{"formula": "ordered Hg₀.₅Cd₀.₅S₀.₅Te₀.₅", "sg": "R3m", "case": "using the HgZnSTe cell parameters", "xc": "r²SCAN", "mean distance to the closest neighbouring atom [angstrom]": 2.539, "Cd-site bond length averaged over the 4 nearest neighbours [angstrom]": 2.608}
{"formula": "Mo₃B₄", "sg": "Immm", "case": "using the Ta₃B₄ cell parameters", "xc": "r²SCAN", "mean distance to the closest neighbouring atom [angstrom]": 2.064, "avg. 1NN shell distance (Mo site) [angstrom]": 2.420}
{"formula": "ordered Cd₀.₅Zn₀.₅S", "sg": "Pmn2₁", "case": "using the HgZnS₂ cell parameters", "xc": "HSE", "mean distance to the closest neighbouring atom [angstrom]": 2.400, "Cd-site bond length averaged over the 4 nearest neighbours [angstrom]": 2.539}
{"formula": "Cd₂MnS₃", "sg": "P6₃mc", "case": "using the Cd₂ZnS₃ cell parameters", "xc": "HSE", "mean distance to the closest neighbouring atom [angstrom]": 2.466, "Mn-site bond length averaged over the 4 nearest neighbours [angstrom]": 2.440}
{"formula": "Ba₂AuO₂Cl", "sg": "R3̄m", "case": "+2% equibiaxial strain in (112̄0), other strain components zero", "xc": "r²SCAN", "mean distance to the closest neighbouring atom [angstrom]": 2.434, "shortest Cl–neighbor distance in the first coordination shell [angstrom]": 3.393, "longest Cl bond length in the first coordination shell [angstrom]": 3.875}
{"formula": "CaCu₄P₂", "sg": "R3̄m", "case": "using the CaCu₄As₂ cell parameters", "xc": "r²SCAN", "mean distance to the closest neighbouring atom [angstrom]": 2.456, "P-site bond length averaged over the 4 nearest neighbours [angstrom]": 2.383}
{"formula": "GaAl₂As₃", "sg": "P31m", "case": "using the GaAl₂P₃ cell parameters", "xc": "r²SCAN", "mean distance to the closest neighbouring atom [angstrom]": 2.367, "As-site bond length averaged over the 4 nearest neighbours [angstrom]": 2.369}
{"formula": "In₅GaAsPSb₄", "sg": "Cm", "case": "uniaxial [100] strain of +1%, laterally clamped", "xc": "r²SCAN", "mean distance to the closest neighbouring atom [angstrom]": 2.655, "shortest Sb–neighbor distance in the first coordination shell [angstrom]": 2.662, "longest Sb bond length in the first coordination shell [angstrom]": 2.870}
{"formula": "LaPtO₄", "sg": "P1̄", "case": "using the LaNiO₄ cell parameters", "xc": "GGA-PBEsol", "mean distance to the closest neighbouring atom [angstrom]": 1.838, "Pt-site bond length averaged over the 4 nearest neighbours [angstrom]": 1.918}
{"formula": "ReFeB₂", "sg": "Amm2", "case": "using the MnFeB₂ cell parameters", "xc": "r²SCAN", "mean distance to the closest neighbouring atom [angstrom]": 1.962, "Re-site bond length averaged over the 7 nearest neighbours [angstrom]": 2.193}
{"formula": "ScRh₂NiB", "sg": "P4/mmm", "case": "+3% equibiaxial strain in (110), other strain components zero", "xc": "r²SCAN", "mean distance to the closest neighbouring atom [angstrom]": 2.202, "shortest B–neighbor distance in the first coordination shell [angstrom]": 1.986, "longest B bond length in the first coordination shell [angstrom]": 2.081}
{"formula": "chalcopyrite cadmium tin arsenide", "case": "uniaxial [110] strain of +3%, laterally clamped", "xc": "r²SCAN", "mean distance to the closest neighbouring atom [angstrom]": 2.649, "shortest As–neighbor distance in the first coordination shell [angstrom]": 2.639, "longest As bond length in the first coordination shell [angstrom]": 2.703}